Relaxed structures from a DFT study of Sc on Al's site in Ga7AlAs8 (F-43m)

They can include metastable forms and reference structures, such as a clean host or a free molecule. Learned potentials proposed many of the starting structures, and made any amorphous part.

A periodic cell (Al3As32Ga28Sc), relaxed in r2SCAN:
64
Lattice="0 11.3396 0 -11.3396 0 0 0 0 11.3396" pbc="T T T"
Al -0.008 5.671 0.007
Al -5.665 11.326 0.006
As -7.089 1.399 1.39
As -1.414 1.419 1.413
As -9.936 4.248 1.392
As -4.245 4.251 1.408
As -7.083 7.092 1.408
As -1.41 7.092 1.409
As -9.918 9.923 1.412
As -4.244 9.926 1.41
Ga -8.503 0.005 2.828
Ga -2.828 -0.001 2.828
Ga -11.331 2.833 2.829
Ga -5.669 2.806 2.791
Ga -8.529 5.669 2.792
Ga -2.819 5.678 2.819
Ga -11.337 8.508 2.827
Ga -5.657 8.518 2.819
As -7.169 4.167 4.143
As -4.245 1.421 4.244
As -1.409 4.25 4.245
As -9.917 7.09 4.244
As -4.208 7.127 4.208
As -7.084 9.929 4.244
As -1.409 9.926 4.243
As -9.942 1.393 4.251
Ga -5.663 0.004 5.662
Ga -8.527 2.807 5.651
Ga -2.793 2.806 5.668
Sc -5.715 5.62 5.713
Ga -11.334 5.672 5.662
Ga -8.528 8.541 5.665
Ga -2.819 8.518 5.656
Al -0.007 11.326 5.665
As -7.08 1.419 7.08
As -1.391 1.4 7.088
As -9.915 4.255 7.079
As -1.408 7.092 7.082
As -9.933 9.942 7.088
As -4.245 9.93 7.083
As -4.145 4.168 7.168
As -7.168 7.191 7.168
Ga -8.5 0.007 8.499
Ga -2.829 0.005 8.502
Ga -11.329 2.837 8.498
Ga -5.652 2.807 8.527
Ga -8.528 5.683 8.527
Ga -2.793 5.67 8.527
Ga -11.331 8.507 8.502
Ga -5.666 8.542 8.527
As -9.918 1.419 9.918
As -4.251 1.393 9.942
As -1.393 4.248 9.934
As -7.08 4.255 9.915
As -9.942 7.085 9.941
As -4.245 7.09 9.916
As -7.089 9.942 9.932
As -1.413 9.924 9.919
Ga -11.335 0.002 11.335
Ga -8.499 2.838 11.329
Ga -2.83 2.834 11.33
Ga -5.663 5.672 11.334
Ga -8.503 8.506 11.331
Ga -2.828 8.508 11.337

A periodic cell (Al7As64Ga56Sc), relaxed in r2SCAN:
128
Lattice="-11.3396 0 11.3396 0 11.3396 11.3396 -11.3396 11.3396 0" pbc="T T T"
As -1.418 1.414 1.418
As -4.251 4.248 1.417
As -7.09 7.087 1.417
As -9.924 9.919 1.42
Ga -2.836 5.67 2.835
Ga -5.668 8.503 2.834
Ga -8.508 11.339 2.834
Ga -11.34 14.169 2.834
As -4.253 1.415 4.253
As -1.417 4.249 4.251
As -7.087 4.252 4.255
As -9.922 7.085 4.253
As -4.255 7.085 4.254
As -12.741 9.938 4.251
As -7.09 9.921 4.25
As -9.942 12.737 4.255
Ga -5.671 -0.001 5.671
Ga -8.505 2.833 5.67
Ga -2.836 2.834 5.672
Ga -11.339 5.666 5.67
Al -5.67 5.668 5.67
Ga -14.149 8.529 5.664
Ga -8.505 8.503 5.672
Ga -2.835 8.503 5.668
Al -11.342 11.336 5.68
Ga -5.671 11.335 5.671
Ga -8.53 14.147 5.663
Ga -11.342 17.006 5.671
As -7.09 1.414 7.09
As -9.925 4.248 7.091
As -4.255 4.252 7.087
As -12.757 7.083 7.087
As -7.086 7.083 7.086
As -1.417 7.087 7.089
As -15.595 9.919 7.088
As -9.923 9.919 7.089
As -4.251 9.921 7.09
As -12.759 12.756 7.088
As -7.088 12.754 7.088
As -9.922 15.59 7.088
Ga -5.67 2.834 8.504
Ga -14.151 5.661 8.532
Ga -8.505 5.669 8.505
Ga -2.836 5.666 8.504
Ga -17.02 8.53 8.534
Ga -11.339 8.501 8.504
Ga -5.673 8.503 8.504
Ga -14.176 11.339 8.504
Ga -8.505 11.335 8.504
Ga -2.835 11.339 8.508
Ga -5.663 14.148 8.529
Ga -11.343 14.173 8.504
Ga -8.534 17.015 8.533
Ga -11.34 19.843 8.508
As -9.925 1.415 9.924
As -12.741 4.25 9.941
As -7.091 4.248 9.924
As -15.596 7.085 9.925
As -9.922 7.087 9.922
As -4.254 7.085 9.922
As -18.43 9.94 9.943
As -12.758 9.92 9.923
As -7.09 9.919 9.922
As -1.42 9.919 9.924
As -4.255 12.737 9.941
As -15.592 12.757 9.921
As -9.922 12.756 9.922
As -12.759 15.589 9.921
As -7.089 15.591 9.922
As -9.944 18.424 9.944
Al -11.34 5.678 11.339
Ga -5.671 5.666 11.339
Ga -14.176 8.502 11.341
Ga -8.504 8.502 11.339
Al -17.001 11.339 11.34
Ga -11.34 11.338 11.339
Al -5.68 11.336 11.341
Ga -19.848 14.17 11.342
Ga -14.175 14.173 11.338
Ga -8.504 14.173 11.342
Ga -2.834 14.169 11.339
Al -11.343 16.998 11.342
Ga -5.672 17.006 11.342
Ga -14.176 19.841 11.341
Ga -8.508 19.843 11.34
Ga -11.341 22.675 11.341
As -9.942 4.249 12.74
As -4.251 9.938 12.74
As -18.427 12.737 12.74
As -12.741 18.425 12.741
As -12.758 7.086 12.757
As -7.087 7.083 12.758
As -15.592 9.92 12.757
As -9.923 9.92 12.758
As -12.757 12.754 12.757
As -7.088 12.756 12.758
As -15.594 15.588 12.758
As -9.922 15.589 12.758
Ga -5.664 8.529 14.148
Ga -14.149 17.011 14.149
Ga -8.533 5.66 14.15
Ga -11.342 8.502 14.176
Ga -14.176 11.335 14.175
Ga -8.504 11.339 14.176
Ga -2.836 11.337 14.175
Ga -17.018 14.146 14.152
Ga -11.338 14.173 14.175
Ga -5.672 14.173 14.175
Ga -8.505 17.005 14.175
Ga -11.342 19.841 14.176
As -18.502 15.516 15.519
As -15.516 18.501 15.515
As -9.925 7.085 15.595
As -12.758 9.92 15.591
As -7.088 9.919 15.595
As -15.594 12.752 15.594
As -9.922 12.756 15.592
As -12.758 15.589 15.594
Ga -8.535 8.53 17.02
Al -11.341 11.339 17
Ga -14.152 14.147 17.017
Sc -17.014 17.013 17.011
As -9.944 9.94 18.43
As -12.741 12.738 18.426
As -15.52 15.518 18.5
As -18.506 18.502 18.506
Ga -8.508 11.337 19.847
Ga -11.343 14.17 19.847

A periodic cell (Al3As32Ga28Sc), relaxed in HSE06:
64
Lattice="0 11.3396 0 -11.3396 0 0 0 0 11.3396" pbc="T T T"
Al -0.007 5.665 0.007
Al -5.669 11.33 0.007
As -7.09 1.404 1.395
As -1.413 1.416 1.412
As -9.932 4.245 1.394
As -4.245 4.258 1.412
As -7.079 7.091 1.412
As -1.404 7.092 1.404
As -9.92 9.922 1.413
As -4.243 9.932 1.403
Ga -2.831 0.002 2.83
Ga -11.337 2.835 2.831
Ga -5.664 2.808 2.797
Ga -8.528 5.671 2.797
Ga -2.817 5.686 2.817
Ga -11.335 8.504 2.83
Ga -5.65 8.518 2.816
Ga -8.501 11.338 2.831
As -9.947 1.389 4.245
As -4.25 1.417 4.25
As -7.163 4.172 4.152
As -1.413 4.258 4.245
As -9.917 7.088 4.249
As -4.211 7.125 4.211
As -7.078 9.921 4.244
As -1.404 9.932 4.242
Ga -8.533 2.804 5.646
Ga -2.816 8.518 5.649
Ga -5.666 -0.001 5.666
Ga -2.797 2.808 5.664
Sc -5.709 5.624 5.706
Ga -11.335 5.672 5.665
Ga -8.528 8.539 5.665
Al -0.007 11.33 5.668
As -7.079 1.428 7.078
As -1.395 1.403 7.089
As -9.908 4.258 7.079
As -1.414 7.091 7.079
As -9.934 9.942 7.089
As -4.244 9.921 7.078
As -4.154 4.173 7.161
As -7.161 7.18 7.16
Ga -8.496 0.01 8.495
Ga -2.832 0 8.501
Ga -11.325 2.839 8.495
Ga -5.647 2.804 8.532
Ga -8.532 5.69 8.531
Ga -2.798 5.671 8.527
Ga -11.335 8.504 8.501
Ga -5.666 8.539 8.526
As -9.917 1.418 9.915
As -4.246 1.39 9.946
As -1.395 4.246 9.932
As -7.079 4.258 9.908
As -9.947 7.088 9.947
As -4.249 7.089 9.916
As -7.089 9.941 9.933
As -1.414 9.921 9.918
Ga -11.335 0 11.333
Ga -8.497 2.839 11.324
Ga -2.832 2.835 11.336
Ga -5.665 5.672 11.333
Ga -8.501 8.504 11.335
Ga -2.831 8.505 11.335

A periodic cell (Al3As32Ga28Sc), relaxed in DD-RSH-CAM:
64
Lattice="0 11.3396 0 -11.3396 0 0 0 0 11.3396" pbc="T T T"
Al -0.009 5.665 0.008
Al -5.67 11.329 0.008
As -7.088 1.401 1.392
As -1.412 1.416 1.412
As -9.934 4.247 1.391
As -4.245 4.259 1.412
As -7.079 7.091 1.412
As -1.402 7.091 1.401
As -9.92 9.922 1.413
As -4.244 9.934 1.401
Ga -2.832 0.003 2.83
Ga -11.337 2.835 2.831
Ga -5.662 2.806 2.795
Ga -8.53 5.673 2.795
Ga -2.817 5.685 2.816
Ga -11.334 8.504 2.831
Ga -5.651 8.519 2.815
Ga -8.501 11.338 2.831
As -9.95 1.385 4.247
As -7.164 4.171 4.15
As -1.413 4.259 4.245
As -9.916 7.088 4.249
As -4.212 7.124 4.212
As -7.078 9.922 4.244
As -1.402 9.934 4.242
As -4.25 1.418 4.25
Ga -8.534 2.802 5.647
Ga -2.815 8.519 5.65
Ga -5.666 0 5.666
Ga -2.796 2.807 5.662
Sc -5.71 5.623 5.707
Ga -11.334 5.672 5.665
Ga -8.529 8.54 5.664
Al -0.009 11.328 5.668
As -7.078 1.429 7.078
As -1.392 1.401 7.087
As -9.908 4.258 7.078
As -1.413 7.092 7.079
As -9.936 9.946 7.087
As -4.243 9.921 7.078
As -4.152 4.172 7.162
As -7.161 7.182 7.16
Ga -8.495 0.011 8.495
Ga -2.832 -0.001 8.501
Ga -11.324 2.839 8.495
Ga -5.648 2.803 8.534
Ga -8.534 5.689 8.533
Ga -2.796 5.672 8.529
Ga -11.335 8.504 8.501
Ga -5.664 8.54 8.528
As -9.917 1.418 9.915
As -1.392 4.248 9.934
As -7.079 4.258 9.907
As -4.249 7.088 9.915
As -7.087 9.945 9.936
As -1.413 9.921 9.918
As -4.249 1.386 9.95
As -9.951 7.085 9.951
Ga -11.335 0 11.333
Ga -8.497 2.839 11.322
Ga -2.832 2.835 11.336
Ga -5.665 5.672 11.333
Ga -8.502 8.504 11.335
Ga -2.831 8.504 11.333
